Computed values

Q: What does HSEsol give for the (11-20) facet of AuMn4N2Ni (space group P-6m2) (4.2-Å-thick slab)?
A: The computed band gap Eg is 0.00 eV.

Task: estimate the HSE06 hybrid DFT result for the (100) surface of Ti2Pt2In (space group P4/mbm) (3.7 Å film).
Answer: computed band gap Eg 0.00 eV

Q: What does HSE06 hybrid DFT give for the (100) surface of MnCo5Ga2 (space group I4/mmm) (8.0 Å film)?
A: The computed band gap Eg is 0.00 eV.

Task: estimate the B3LYP result for SSeSiSn2Te2 (space group Cm).
Answer: computed band gap Eg 1.53 eV

Q: What does r2SCAN meta-GGA give for Y4HfC3N2 (space group Cm)?
A: The computed band gap Eg is 0.00 eV.

Q: What does r2SCAN-L give for Ba2CaB2S6 (space group C2/m)?
A: The computed band gap Eg is 2.39 eV.

Task: estimate the r2SCAN meta-GGA result for the (11-20) facet of hexagonal vanadium disilicide (9.8-Å-thick slab).
Answer: computed band gap Eg 0.00 eV
Measurements on bulk VSi2 (P6222) find a band gap of 0 eV (a metal, no gap).

Q: What does HSE06 hybrid DFT give for the (10-10) facet of AlAuHfNi (space group P-3m1) (7.3-Å-thick slab)?
A: The computed band gap Eg is 0.00 eV.